r²SCAN predicts that InAl4As2Sb3 (space group Cm) has a lattice constant a of 7.402 Å, a lattice constant b of 4.288 Å, a lattice constant c of 17.70 Å, a density of 4.404 g/cm³, a mean distance to the nearest neighbour of 2.567 Å and a mean distance from In to its 4 nearest neighbours of 2.752 Å.
r²SCAN gives Ni5Zn2As (space group I4/mmm) a calculated band gap of 0.00 eV.
PBEsol gives Pd8Cu2In (space group C2/m) a formation energy of -0.20 eV/atom.
HSE06 gives Hf-site Sc (Sc_Hf) in HfAsP (space group P4/nmm) (1 out of 8) (remark: doubtful) a substitution energy of -0.01 eV.
MACE-MPA-0 (machine-learned potential) predicts that BaAgCrTe3 (space group P21/m) has a shear modulus (Hill average) of 14.76 GPa, a Young's modulus (Hill average) of 38.31 GPa, a Poisson's ratio (Hill average) of 0.298, a longitudinal speed of sound in a polycrystal of 2.860 km/s, a transverse speed of sound in a polycrystal of 1.535 km/s and an elastic Debye temperature of 164.2 K.
r²SCAN+D3(BJ)+SOC predicts that Ca-site Ta (Ta_Ca) in infinite-layer CaCuO2 (1 out of 8) has a density of states within about 0.4 eV of the Fermi level of 0.194 states/eV per atom.
BEEF-vdW gives Hf10MoWCu4 (space group Cmmm) a density of states within about 0.4 eV of the Fermi level of 0.979 states/eV per atom.
vdW-DF predicts that an isolated sheet of Zr3VSe8 (space group R-3m) (N = 2 layers) has a work function of 5.77 eV.
HSE12s gives a thin (110)-oriented layer of TaNbVW (around 11 Å in thickness) a work function of 4.84 eV.
r²SCAN gives the (100) surface of Ag2Cu3 (space group P4/nmm) (11.5 Å thick) a mean distance to the nearest neighbour of 2.555 Å, a distance between the film's outermost nuclei of 10.18 Å and a shortest distance between two atoms of 2.394 Å.
r²SCAN predicts that NbRh (space group P2/m) has a lattice constant a of 4.868 Å, a lattice constant b of 2.837 Å and a lattice constant c of 7.021 Å.
PET-OMat-S+D3(BJ) (machine-learned potential) predicts that S-site Br (Br_S) (site 3 of 3) in Rb2Ag4S3 (space group C2/m) (1 out of 12) has a substitution energy of -0.41 eV.
optB88-vdW predicts that the (11-20) surface of NiAu2Sb6 (space group P-31m) (6.8 Å thick) has an ionization potential of 4.92 eV.
PBEsol gives CuHg2AlSe4 (space group I-4) a formation energy of -0.40 eV/atom.
MACE-MPA-0 (machine-learned potential) gives the (001) surface of ZrPtGa2 (space group Pnma) (14.8 Å film) a surface energy of 1.57 J/m2.
r²SCAN+rVV10 predicts that a sheet of NiBi2F8 has an electron affinity of 5.00 eV.